compound & space group & method & remark & effective mass of electrons [m0] \\
\hline
potassium lead tin antimonide (K$_2$PbSnSb$_2$) & P3m1 & PBEsol & doubtful: the gap is so narrow that the bands may be inverted & 0.23 \\